Calculated properties

When a short-circuited MIM structure (insulator: wurtzite AlN(0001), electrodes: RuAl(110)) (8 cation planes thick, CsCl-type RuAl strained to fit the film, abrupt single-domain model, polarized from bottom to top, with one N vacancy in the outermost layer at the bottom interface, one per 83 Å², neutral cell, planes counted from the interface that the polarization points away from) is calculated with r2SCAN+rVV10 (remark: not checked against measurements; the electrode is strained by up to 6.2%; an electrode reconstructed), the defect-induced band shift relative to the Fermi level in cation plane 1 is 0.00 eV, the defect-induced band shift relative to the Fermi level in cation plane 2 is 0.02 eV, the defect-induced band shift relative to the Fermi level in cation plane 3 is 0.03 eV, the defect-induced band shift relative to the Fermi level in cation plane 4 is 0.04 eV, the defect-induced band shift relative to the Fermi level in cation plane 5 is 0.05 eV and the defect-induced band shift relative to the Fermi level in cation plane 6 is 0.06 eV.